Computed values

a-InGaZnO4, O atom (bonded to 2 In and 1 Ga; 2.81 Å from the defect) at an O vacancy (charge 0; the missing O was bonded to 1 In, 2 Ga and 1 Zn; nearest metals Ga at 1.5 Å, Ga at 1.7 Å, Zn at 2.2 Å, In at 2.4 Å and Ga at 3.5 Å); r2SCAN (remark: not checked against measurements; a learned potential made the glass; with the core hole its sign may differ); initial-state O 1s binding-energy shift (relative to its element's mean in the defect-free film): -0.20 eV; initial-state O 1s binding-energy shift (relative to the same atom without the defect): -0.05 eV
amorphous In-Ga-Zn oxide (In:Ga:Zn = 4:2:3), O atom (bonded to 2 In, 1 Ga and 1 Zn; 3.36 Å from the defect) at interstitial H (charge +1; as a hydroxyl; nearest metals Zn at 2.5 Å, Zn at 2.7 Å, Zn at 2.8 Å, In at 2.9 Å and Ga at 3.6 Å); r2SCAN (remark: not checked against measurements; a learned potential made the glass; without the cell's charged background, about 0.2 eV higher per unit of positive charge; with the core hole its sign may differ); initial-state O 1s binding-energy shift (relative to its element's mean in the defect-free film): 0.06 eV; initial-state O 1s binding-energy shift (relative to the same atom without the defect): 0.07 eV
amorphous ternary oxide containing indium and gallium in a mole ratio of 3 to 1, O atom (neighbours Ga at 1.86 Å (which has 4 O), In at 2.16 Å (5 O), In at 2.26 Å (6 O); 2.71 Å from the defect) at an O vacancy holding one H (charge -1; as H on metal; the missing O was bonded to 2 In and 2 Ga; nearest metals Ga at 2.0 Å, In at 2.2 Å, In at 2.4 Å, Ga at 2.5 Å and Ga at 3.3 Å); r2SCAN (remark: not checked against measurements; a learned potential made the glass; it may ionize in a larger cell; metals trap two of the electrons, and in HSE06 such forms are almost never as stable as charge +1; includes a lasting rearrangement of the glass; without the cell's charged background, about 0.2 eV higher per unit of positive charge; with the core hole its sign may differ); initial-state O 1s binding-energy shift (relative to its element's mean in the defect-free film): 0.57 eV; initial-state O 1s binding-energy shift (relative to the same atom without the defect): 0.73 eV
a-InGaZnO (In:Ga:Zn = 1:2:1), O atom (bonded to 1 Ga and 2 Zn; to 2 Ga and 1 Zn without the defect; 3.40 Å from the defect) at interstitial H (charge +1; as a hydroxyl; nearest metals Ga at 2.4 Å, Ga at 2.4 Å, Ga at 2.7 Å, Ga at 2.8 Å and Ga at 3.2 Å); r2SCAN (remark: not checked against measurements; a learned potential made the glass; includes a lasting rearrangement of the glass; without the cell's charged background, about 0.2 eV higher per unit of positive charge; with the core hole its sign may differ); initial-state O 1s binding-energy shift (relative to its element's mean in the defect-free film): -0.30 eV; initial-state O 1s binding-energy shift (relative to the same atom without the defect): -0.41 eV